Computed values

| crystal | case | method | remark | quadrupole coupling C_Q of ¹⁷O [MHz] |
|---|---|---|---|---|
| a-InGaZnO4 at a low density of 5.24 g/cm³ | O atom (bonded to 3 In; 3.18 Å from the defect) at interstitial H (charge -1; as a hydroxyl; nearest metals Zn at 2.5 Å, In at 2.7 Å, In at 2.7 Å, Zn at 3.1 Å and In at 3.3 Å) | HSE06 on r2SCAN geometries | such values missed their lab check; a learned potential made the glass; it may ionize in a larger cell; metals trap two of the electrons, and in HSE06 such forms are almost never as stable as charge +1; includes a lasting rearrangement of the glass | 5.58 |